Simulation summary

compound & space group & system & method & remark & result \\
\hline
orthorhombic Ca3GeO & Imma, No. 74 & +1.5% [010] uniaxial strain & hybrid DFT (HSE06) & - & longest distance from Ca to its first shell of neighbours 2.404 Å; mean transverse strain -0.256 % \\
rhombohedral VSe2 & R3m, No. 160 & P = 0.5 GPa & rev-vdW-DF2 & - & density of states within about 0.2 eV of the Fermi level 0.506 states/eV per atom; mean Fermi velocity 2.042 10⁵ m/s; spin polarisation near the Fermi level -42.47 %; largest spin moment on one atom 0.800 μB \\
orthorhombic Hg3SnSe2Te2 & Cmm2, No. 35 & - & hybrid DFT (HSE06) & doubtful: it includes the strain energy of another functional's geometry & formation energy -0.22 eV per atom \\
Y3InS6 & Cmc21 & - & EV93 & - & calculated band gap 2.49 eV \\
tetragonal NiRhV2 & P4/mmm, No. 123 & - & DFT (PBEsol) & - & elastic constant C13 195.5 GPa; elastic constant C33 338.6 GPa; elastic constant C44 135.4 GPa; Poisson's ratio (Hill average) 0.338; longitudinal speed of sound in a polycrystal 6.333 km/s; transverse speed of sound in a polycrystal 3.135 km/s \\
orthorhombic Mo2Zr3HfSi4 & Amm2, No. 38 & -2% (001) biaxial strain & DFT (r2SCAN) & doubtful: the average over energy may be far from the value at the Fermi level itself, and can even change the other way & density of states within about 0.2 eV of the Fermi level 0.313 states/eV per atom \\
tetragonal Au4HfMg3 & P4/mmm, No. 123 & - & DFT (r2SCAN) & - & formation energy -0.58 eV per atom \\
K2LiScBr6 & I4/m & - & DFT (r2SCAN) & - & lattice constant a 7.349 Å; lattice constant c 10.96 Å; density 3.419 g/cm³; mean distance to the nearest neighbour 2.803 Å \\
orthorhombic InHf3O & Cmcm, No. 63 & under biaxial strain of +3% in the (001) plane, other dimensions fixed & DFT (PBEsol) & - & calculated band gap 0.00 eV \\
monoclinic Pb5SrTe6 & C2/m, No. 12 & - & DFT (PBEsol) & - & formation energy -0.58 eV per atom \\
GaBN2 & P3m1 & - & HSEsol & - & mean electron effective mass 0.39 electron masses \\
trigonal CaCsSbCl6 & P312, No. 149 & +0.5% (0001) biaxial strain & DFT-LDA & doubtful: it relaxed to a cell whose proportions differ from the given one's by over 8% & volume 31.4 Å³ per atom \\